First-principles data

## gas-phase dissociative ionization e⁻ + GeH2Me2 → GeH2Me + CH3⁺ + 2 e⁻
B2GP-PLYP-D3(BJ)//ωB97X-D3(BJ) results
remark: not checked against measurements
thermochemical reaction threshold ΔE(0 K): 13.11 eV

## gaseous GeOCl2⁻, doublet, anion of: dichlorooxogermanium
ωB97X-D3(BJ) results
zero-point energy: 0.125 eV

## gaseous SiEt(OMe), name: ethyl(methoxo)silicon
binary-encounter-Bethe (BEB) theory on Hartree-Fock orbitals with an ωB97M-V threshold results
remark: not checked against measurements
maximum total electron ionization cross section σ_max: 13.3 Å²
energy of the electron-impact ionisation cross-section maximum: 72 eV

## Ni5 cluster adsorbed on monolayer MoSe2, lowest-energy 2D structure, lying flat
r2SCAN+rVV10 results
shortest Ni-Ni distance in the cluster: 3.21 angstrom
shortest adsorbate–Se(surface) distance: 2.18 angstrom
Bader net charge on the supported cluster (positive = electron-deficient): 1.07 e
μ_spin(cluster), Hirshfeld: 0.0 μB
binding energy of the cluster to the surface, relative to the free cluster in the same frozen geometry (positive if bound): 10.25 eV

## Ta vacancy in a stack of amorphous Al2O3 between TaN(001) electrodes with 4.8 more O per nm², outermost electrode layer at interface 1, site coordinated by 5 N + 1 O, 8.0×10¹³ cm⁻²
DFT-r2SCAN results
remark: one site in one model; only its sign was checked against measurements
shift in electron barrier height (positive if the EWF increases): 0.24 eV

## amorphous indium gallium zinc oxide with an atomic ratio of In:Ga:Zn = 3:1:1, O atom (bonded to 3 In; 3.20 Å from the defect) at interstitial H (charge -1; as a hydroxyl; nearest metals Ga at 2.3 Å, In at 2.5 Å, In at 2.5 Å, In at 2.8 Å and Ga at 2.9 Å)
DFT-r2SCAN results
remark: such values missed their lab check; a learned potential made the glass; it may ionize in a larger cell; metals trap two of the electrons, and in HSE06 such forms are almost never as stable as charge +1; includes a lasting rearrangement of the glass
¹⁷O NMR quadrupolar coupling parameter C_Q: 5.38 MHz
asymmetry parameter η of the electric field gradient tensor: 0.20

## beta-Si3N4, nitrogen-site carbon, isotropic average, 1 × 10²⁰ cm⁻³ defects of charge -1 at the N(2c) site on the C3 axis, excluding scattering by free carriers
HSE06 (partly with r2SCAN force constants) + T-matrix and Boltzmann transport results
remark: the same calculation in r2SCAN missed its lab check on dopants that give free carriers; the change in the bonds probably reaches beyond the atoms calculated; this method makes the pure crystal's conductivity far too high
lattice thermal conductivity κL at room temperature in the mass-only approximation for defect scattering: 203 W m⁻¹ K⁻¹

## NiAl (space group Pm-3m), S trapped at a vacancy of Al, S next to 8 Ni and 6 Al, including the vacancy's formation, S taken from S2 gas, removed Al referred to the pure element
DFT-r2SCAN results
remark: not checked against measurements
dissolution energy neglecting zero-point vibrations: 2.16 eV
ZPE-corrected solution energy: 2.15 eV